At the rev-vdW-DF2 level, Ga2SeTe (GaSe structure) bilayer, AbbA CbbC, layers ordered Se-Ga-Ga-Te then Te-Ga-Ga-Se going up (stacking listed bottom to top, anions in uppercase) (remark: not checked against measurements) shows a frequency of the shearing vibration between rigid layers of 12.4 1/cm and a rigid-layer compressional mode frequency of 21.8 1/cm.